compound; symmetry; functional; result
orthorhombic Lu3GeC; Cmcm, #63; DFT (r2SCAN); magnetic moment per atom 0.00 Bohr magnetons per atom
rhombohedral magnesium zirconate (0001) surface; R-3, #148; DFT (r2SCAN); E_vac − E_VBM 6.12 eV